crystal, system, functional, remark, result
clean (100) surface of copper, "C atom (bonded to 3 H and C) of intact adsorbed acetic acid, 0.99 nm⁻² coverage", r2SCAN on r2SCAN+rVV10 geometries, -, ground-state partial charge on C from Bader analysis 0.00 e
bare (100) face of TiN, "C atom (bonded to H and 2 C, and to Ti of the surface; one of 2 alike) of intact adsorbed CoCp(CO)2, 0.86 nm⁻² coverage", r2SCAN on r2SCAN+rVV10 geometries, "partly dissociated, with a bond stretched by over 18%", "ground-state partial charge on C from Bader analysis -0.20 e; C Bader charge (core-hole state, incl. hole charge) -1.32 e; gain in QTAIM electron population of the adsorbate due to the core hole (exaggerates the charge transfer) 0.60"
single C atom inserted into amorphous Ta50C25N25, "in one cell, at the most stable site, with nearby atoms C 1.46, Ta 2.14, Ta 2.28, Ta 2.39, Ta 2.46, Ta 2.47, Ta 2.68 Å away", r2SCAN, a learned potential made the glass, Bader effective charge of C -1.29 e; estimated partial volume per C atom 3.7 Å3; largest single-atom displacement in the host matrix (species: C) 0.19 Å
bare (100) face of MgO, "C atom (bonded to 3 H and C; one of 6 alike) of intact adsorbed SiH2(NHtBu)2, 0.71 nm⁻² coverage", r2SCAN on r2SCAN+rVV10 geometries, -, "ground-state partial charge on C from Bader analysis 0.05 e; C Bader charge (core-hole state, incl. hole charge) -1.08 e; gain in QTAIM electron population of the adsorbate due to the core hole (exaggerates the charge transfer) 0.10; max–min spread in initial-state C 1s chemical shifts among like atoms 0.18 eV"